Computed values

| compound | symmetry | method | result |
|---|---|---|---|
| Ta2Te5Se3 | Pm, No. 6 | r2SCAN | average distance d_avg from Te to the 5 nearest atoms 3.006 Å; average distance d_avg from Se to the 5 nearest atoms 2.897 Å |
| Sc2Te5S | Cm, No. 8 | r2SCAN+D3(BJ) | average distance d_avg from Te to the 5 nearest atoms 3.020 Å; average distance d_avg from S to the 5 nearest atoms 2.950 Å |